Mn₃Ni₃AsP₂ (P6̄, No. 174), biaxial ε∥ = -2.4%, (0001) plane; GGA-PBEsol; cell parameter a 5.743 angstrom; unit-cell parameter c 3.516 angstrom; volumetric mass density 7.900 g cm⁻³; mean nearest-neighbour (NN) spacing 2.227 angstrom; minimum distance from As to its nearest neighbors 2.227 angstrom; longest As bond length in the first coordination shell 2.227 angstrom
InGa₅N₆ (Cm, No. 8), lattice parameters set to InAl₅N₆ values; GGA-PBE; mh* (harmonic average over directions) 0.489 mₑ